Calculations on the transition state in the aqueous cleavage of the Ga-N bond of Ga(OH)2(H2O)-NHGa(OH)2(H2O) (a cluster model of GaN) by OH⁻ (3 further explicit waters, etchant at 1 mol/L, hydrolysis; at this point: Ga-N breaks) with B3LYP-D4/C-PCM yield a Ga-N distance (bond to the leaving group) of 2.863 Å and a magnitude of the imaginary frequency of 76 cm-1. Calculations on the vapor-phase conversion of NbF5 and Al(CH3)3 into Nb(CH3)F4 and Al(CH3)2F by exchange of ligands with ωB97X-D3(BJ) yield a transition-state entropy at 298 K and 1 bar (relative to the separated reactants, singlet path, step 2 of 2) of -177.7 J/(mol K) and a zero-point contribution to the transition-state enthalpy (relative to the separated reactants, singlet path, step 2 of 2) of 7.1 kJ/mol. Calculations on interstitial Ir in a-SiN:H with 20 at.% H (for q = +1, averaged over cells with only the lowest-energy site of each counted) with r²SCAN (remark: this method missed its lab check; the glass is a bond-switching model) yield a distance from Ir to its nearest atom of 1.56 Å. With LAK on r2SCAN geometries, we obtain for a Zn atom (bonded to 4 O; 3.15 Å from the defect) at interstitial H (charge -1; as H on metal; nearest metals In at 1.9 Å, In at 2.0 Å, Zn at 2.5 Å, Ga at 2.7 Å and Zn at 3.1 Å) in amorphous In-Ga-Zn oxide (In:Ga:Zn = 2:2:1) (remark: such values missed their lab check; a learned potential made the glass; usually not the lowest form at this charge; includes a lasting rearrangement of the glass) a quadrupole coupling C_Q of ⁶⁷Zn of 20.7 MHz. With rev-vdW-DF2 with HSE06 band edges, we obtain for the La_{Al} defect in monoclinic Al3 N4 Y1 in Cm, no. 8 (ordered-alloy cell, site 2a, N coordination number 4, mean distance to these N atoms 1.96 Å, with elemental reference states as the atomic chemical potentials) (remark: not converged with the cell's size; not checked against measurements) a formation energy with Fermi level in mid gap of 0.76 eV and a most stable charge with Fermi level in mid gap of 0.00 e. With ωB97M-V//ωB97X-D3(BJ), we obtain for the gas-phase dissociation Si(OH)2(OMe)⁻ → Si(OH)2 + OCH3⁻ (remark: not checked against measurements) a dissociation energy at 0 K of 2.64 eV. Calculations on the initial uptake of Si2H6 with no inhibitor on H-terminated Si(100)-(2×1) (one H per dimer atom) vs. a-SiO2 (4.1 OH/nm²) (under 10 Pa of precursor) with transition-state theory on r2SCAN+rVV10 (no better than guessing on published processes) (remark: this method missed its lab check on sticking probabilities; first steps on ideal surfaces, not a film's selectivity; one patch of a glass that a learned potential made; the slab has a lower form; this approach missed its lab check on selectivity) yield a log10 of the uptake rate on H-terminated Si over that on SiO2 (400 °C) of -5.2, a log10 of the uptake rate on H-terminated Si over that on SiO2 (500 °C) of -4.3 and a log10 of the uptake rate on H-terminated Si over that on SiO2 (600 °C) of -3.6. With transition-state theory on optB88-vdW//r2SCAN+rVV10, we obtain for the reaction RuO4 → RuO4* (between the inhibitors) at a full inhibitor layer of benzotriazole (bound by benzotriazole → C6H4N3* + ½ H2; 4.7 per nm²), less one molecule per cell, on clean Cu(111) (cell footprint 1.48 nm², gas pressure set to 10 Pa) (remark: not checked against measurements; from a constrained structure, not a true saddle; the adsorbed precursor is ionized, so this holds only at about one per cell; the inhibitors move aside, over an unknown barrier; the top may be a constrained point on the way into the layer; with estimated vibrations) a Arrhenius activation energy of the reaction from the adsorbed state (250 °C) of 0.26 eV and a log10 of the rate constant of the reaction from the adsorbed state in s⁻¹ (250 °C) of 9.5. Calculations on trigonal F6 Hg3 Nb1 in P-31m, no. 162 (r2SCAN-optimized geometry) with r²SCAN (remark: without dispersion, so weakly bound layers or chains may lie too far apart) yield a ballistic conductance per area (across the (0001) plane) of 0.00392 ×10¹⁵ S/m², a ballistic conductance per area (across the (10-10) plane) of 0.388 ×10¹⁵ S/m², a ballistic conductance per area (across the (11-20) plane) of 0.387 ×10¹⁵ S/m² and a ballistic conductance per area (across the (10-11) plane) of 0.335 ×10¹⁵ S/m². Calculations on the reaction Ru(tmm)(CO)3 → C7H5O3Ru* + H* (by C-H scission; Ru(tmm)(CO)3 = tricarbonyl(trimethylenemethane)ruthenium) at a full inhibitor layer of pyridine (bound by pyridine → C5H4N* + ½ H2; 4.6 per nm²) on clean Mo(110) (cell footprint 1.54 nm², gas pressure set to 10 Pa) with transition-state theory on rev-vdW-DF2//r2SCAN+rVV10 (remark: not checked against measurements; with estimated vibrations) yield a Arrhenius activation energy of the reaction from the adsorbed state (250 °C) of 2.18 eV, a log10 of the rate constant of the reaction from the adsorbed state in s⁻¹ (250 °C) of -10.4, a log10 of the reverse rate constant in s⁻¹ (250 °C) of 2.4 and a log10 of the reaction probability per collision (250 °C) of -25.0. With DFT-LDA, we obtain for polar orthorhombic ZrO2 (space group 29) with cation-site Al at 6.25% and compensating O vacancies on 1.56% of the O sublattice ((001) layer under equibiaxial strain of -1%, one Zr30Al2O63 special quasi-random cell, domain-wall-free polarization reversal through the tetragonal phase) (remark: the same calculation in r2SCAN+rVV10 missed its lab check; real films switch at far lower fields) an intrinsic coercive field from the path's steepest slope (forward) of 11.6 MV/cm and an intrinsic coercive field from the path's steepest slope (backward) of 7.8 MV/cm. Calculations on polar Pca2₁ orthorhombic HfO2 (film orientation (111), biaxial strain ε = -2%) with r²SCAN (remark: not checked against measurements) yield a mean static permittivity (at fixed strain) of 20.4, a static permittivity normal to the film (at fixed strain) of 21.9, a mean optical permittivity of 4.72, a static permittivity along the long axis a (at fixed strain) of 18.2, a static permittivity along b (at fixed strain) of 22.0 and a static permittivity along the polar axis c (at fixed strain) of 21.1. Calculations on a C atom (in C10H10Ni; bonded to H and 2 C, and to Si of the surface; one of 2 alike) of reacted NiCp2 (inserted into a surface Si-Si bond) on Si(100)-(2×1), with one H on each dimer atom (coverage 0.85 per nm²) with HSE06 ΔSCF on r2SCAN+rVV10 geometries (remark: its lab check passed, but had no case like this; other products may be lower) yield a core-level C 1s binding energy (from the vacuum level of the adsorbate-free surface, calibrated to one measured line) of 288.98 eV. With HSE06-D3//r2SCAN+rVV10, we obtain for AlMe3 adsorbed on hydroxylated tetragonal SrTiO3(001), SrO-ended, with 3.3 OH that bridge two Sr and 3.3 lattice OH per nm² (coverage 0.83 per nm², intact) (remark: not checked against measurements; the real surface's reconstruction is left out; counts from the monomer, though the vapour can be largely dimers; the surface is metastable, as it has a lower form; a bond of the surface opens) an adsorption energy (negative if bound) of -2.74 eV. With r2SCAN with semicore states, we obtain for an In atom (bonded to 5 O at 2.07 to 2.22 Å) in amorphous InGaZnO4 of low density (5.24 g/cm³) (defect-free, quenched sample 8) (remark: such values missed their lab check, which had only other elements; a learned potential made the glass) a quadrupole coupling C_Q of ¹¹⁵In of 283 MHz. With LAK on r2SCAN geometries, we obtain for an O atom (bonded to 2 In, 1 Ga and 1 Zn at 1.92 to 2.29 Å) in amorphous indium gallium zinc oxide with an atomic ratio of In:Ga:Zn = 1:2:1 (defect-free quenched configuration #4) (remark: such values missed their lab check; a learned potential made the glass) a quadrupole coupling C_Q of ¹⁷O of 2.60 MHz. With binary-encounter-Bethe (BEB) theory on Hartree-Fock orbitals with an ωB97M-V threshold, we obtain for gaseous HtBu-amd (name: N,N'-di-tert-butylacetamidine) (remark: not checked against measurements) a total electron-impact ionization cross section at 8 eV of 0.0254 Å², a total electron-impact ionization cross section at 10 eV of 0.423 Å², a total electron-impact ionization cross section at 12 eV of 1.01 Å², a total electron-impact ionization cross section at 15 eV of 3.12 Å², a total electron-impact ionization cross section at 20 eV of 9.44 Å² and a total electron-impact ionization cross section at 30 eV of 19.2 Å². Calculations on F on N's site in wurtzite GaN in P63mc (charge +1, spin 1/2, about Cs symmetry, nucleus: N with 4 Ga at 1.94 to 1.95 Å, 1.95 Å from the atom with the most spin) with HSE (remark: this charge is never the stable one) yield a net p spin on the atom (in its PAW sphere) of 0.042 electrons. Calculations on WO2Cl on tetragonal WSi2(112) with Si termination with rev-vdW-DF2 yield a shortest bond from adsorbate W to surface Si of 2.57 Å, a shortest bond from adsorbate W to surface W of 3.30 Å, a shortest bond from adsorbate O to surface Si of 1.69 Å, a W-Cl bond length within the adsorbate of 2.36 Å and a W-O bond length within the adsorbate of 1.93 Å. With LAK on r2SCAN geometries, we obtain for an O atom (bonded to 2 In and 1 Ga; 3.36 Å from the defect) at interstitial H (charge +1; as a hydroxyl; nearest metals Zn at 2.5 Å, In at 2.6 Å, Ga at 2.6 Å, In at 2.7 Å and In at 3.0 Å) in amorphous In-Ga-Zn oxide (In:Ga:Zn = 4:1:1) (remark: such values missed their lab check; a learned potential made the glass) a quadrupole coupling C_Q of ¹⁷O of 4.39 MHz. With r²SCAN, we obtain for a Zn atom (bonded to 5 O; 3.66 Å from the defect) at interstitial H (charge -1; as H on metal; nearest metals Zn at 1.7 Å, Zn at 1.7 Å, Ga at 2.6 Å, Zn at 2.7 Å and Ga at 3.0 Å) in amorphous indium gallium zinc oxide with an atomic ratio of In:Ga:Zn = 1:3:6 (remark: such values missed their lab check; a learned potential made the glass; usually not the lowest form at this charge) a quadrupole coupling C_Q of ⁶⁷Zn of -20.6 MHz and a field-gradient asymmetry η of 0.34. With optB88-vdW//rev-vdW-DF2, we obtain for the C(CH2CH3)CH2CH2CHCH ring adsorbed on Ir(211) (remark: the same calculation in rev-vdW-DF2 missed its lab check) a formation energy (against CH4(g) and H2(g)) of 3.67 eV. Calculations on hexafluorobutadiene adsorbed on α-cristobalite SiO2(101) with 4.9 Si-CH3 per nm² (coverage 0.61 per nm², reacted: C5H3F6 (with CH3 from the surface, on Si)) with rev-vdW-DF2//r2SCAN+rVV10 (remark: not checked against measurements; other products may be lower) yield a reactive adsorption energy from the gas (negative if exothermic) of -0.77 eV. With ωB97M-V//ωB97X-D3(BJ), we obtain for the vapor-phase conversion of WOF4 and Al(CH3)3 into WO(CH3)F3 and Al(CH3)2F by exchange of ligands a Eckart tunneling factor at the highest transition state (100 °C) of 1, a Eckart tunneling factor at the highest transition state (200 °C) of 1, a Eckart tunneling factor at the highest transition state (300 °C) of 1 and a Eckart tunneling factor at the highest transition state (400 °C) of 1.